DFT results

LAK on r2SCAN geometries predicts that the perfect screw dislocation in InAs in F-43m (Burgers vector 1/2⟨110⟩, line along ⟨110⟩, lowest core structure found, dipole array with cores 21 Å apart) (remark: the same calculation in HSE06 missed its lab check) has a highest filled level above the bulk valence band (with a bulk gap of 0.26 eV) of 0.18 eV and a lowest empty level above the bulk valence band (with a bulk gap of 0.26 eV) of 0.35 eV.
r2SCAN + T-matrix and Boltzmann transport gives Bi on the Si site in 3C-SiC in F-43m, cubic (charge state +1, free-carrier scattering neglected) (remark: this method missed its lab check on dopants that give free carriers; the defect's scattering is probably a little low) a threshold defect concentration (lowering the lattice thermal conductivity at 300 K by 10%) of 1.5e+18 cm⁻³ and a threshold defect concentration (lowering the lattice thermal conductivity at 300 K by 50%) of 3.9e+19 cm⁻³.
r2SCAN meta-GGA predicts that the deformation-type intrinsic stacking fault (I2) on (0001) in InN in P63mc, hexagonal has an expansion normal to the fault of 0.038 Å and a step in an electron's potential energy across the fault (going towards the cation face) of -0.190 eV.
DFT-LDA gives anatase-phase TiO2 with 2 Lu substituted for Ti and 1 O atom removed in a cell of 16 formula units (lowest arrangement found, stress-free, space group Pm, the ideal anatase cell's axes a ≤ b, single domain at 0 K and fixed strain) (remark: the same calculation in r2SCAN+rVV10 missed its lab check; functionals disagree on whether it's polar; the cell is polar, so this may be a frozen ferroelectric's response) a mean static permittivity of 64.5, a static permittivity along a of 75.4, a static permittivity along b of 96.0 and a static permittivity along c of 22.0.
harmonic transition-state theory on optB88-vdW//rev-vdW-DF2 predicts that the reaction SiF4* → SiF3* + F* on Si-terminated NbSi2(10-12) (remark: the same calculation in rev-vdW-DF2 missed its lab check on barriers) has a log10 of the forward rate constant in s⁻¹ (200 °C) of 4.9, a log10 of the forward rate constant in s⁻¹ (300 °C) of 6.0, a log10 of the forward rate constant in s⁻¹ (400 °C) of 6.8, a log10 of the backward rate constant in s⁻¹ (300 °C, per site at unit coverages) of 4.1 and a log10 of the reaction probability per collision from the gas (300 °C) of -6.5.
transition-state theory on RPBE//r2SCAN+rVV10 predicts that the etch step (*O)2SiF2 + H2O(g) → (*O)SiF2(OH) + *OH (H2O breaking the Si-O back bond) on hydroxylated (0001) surface of α-quartz SiO2 with 9.7 geminal silanol groups nm⁻² (cell area 1.44 nm²) (remark: r2SCAN+rVV10 missed its lab check on barriers) has a log10 of the rate of crossing the barrier in s⁻¹ (from the gas at 1 Torr, per free site, 250 °C) of -11.0, a log10 of the rate of crossing the barrier in s⁻¹ (from the gas at 1 Torr, per free site, 600 °C) of -5.8, a log10 of the rate constant of crossing the barrier in s⁻¹ (from the adsorbed state, 25 °C) of -15.5, a log10 of the rate constant of crossing the barrier in s⁻¹ (from the adsorbed state, 250 °C) of -4.0 and a log10 of the rate constant of crossing the barrier in s⁻¹ (from the adsorbed state, 600 °C) of 2.2.
CCSD(T)//ωB97X-D3(BJ) gives gaseous GeMe3(NH2) (name: aminotrimethylgermane) (remark: not checked against measurements) a vertical ionization energy of 9.16 eV and an adiabatic ionization energy of 8.51 eV.
r2SCAN-D4/SMD//B3LYP-D4 gives the H2O2-induced oxidation in water of the Ge–Si linkage in a Ge(SiH3)(OH)2–SiH3 cluster representing SiGe (2 more waters included explicitly, 1 mol dm⁻³ etchant, oxidation proceeds stepwise) (remark: this method missed its lab check; in ωB97M-V/SMD it lies below a neighboring minimum, so is no barrier from that side) a Gibbs energy of the first transition state relative to the separated reactants (Si-O forms and 2 H transfers, 25 °C) of 62.1 kJ/mol and a Gibbs energy of the second transition state relative to the separated reactants (H transfer, 25 °C) of 63.3 kJ/mol.
DFT (PBEsol) predicts that a 6-atom Cu cluster on the β-Si3N4(10-10) surface with NH2 and NH groups at 4.5 and 4.5 per nm², respectively (unreacted adsorbed state) (remark: the same calculation in r2SCAN+rVV10 missed its lab check; may include a change of the surface itself) has an energy of the heaped or upright form less the flat-lying form of -0.43 eV.
PBE0-D3(BJ)//ωB97X-D3(BJ) gives the gas-phase dissociative electron attachment e⁻ + HfI(NMe2)3 → HfI(NMe2)2⁻ + NMe2 (remark: not checked against measurements) a thermochemical threshold energy at 0 K of 3.71 eV.
r2SCAN-D4//ωB97X-D3(BJ) gives gaseous SnClI2 (name: chlorodiiodotin) (remark: not checked against measurements; probably a little low, as the bonds to iodine come out too short) a vertical electron affinity of 3.06 eV and an anion vertical detachment energy of 3.97 eV.
r2SCAN+rVV10 on rescaled r2SCAN geometries predicts that C trapped at a vacancy in Cu in Fm-3m (vacancies in equilibrium, under 1 bar each of CH4 and H2, if no compound forms) (remark: not checked against measurements) has a log10 of the solubility in C atoms per host atom (100 °C) of -54.7, a log10 of the solubility in C atoms per host atom (400 °C) of -27.5 and a log10 of the solubility in C atoms per host atom (800 °C) of -14.6.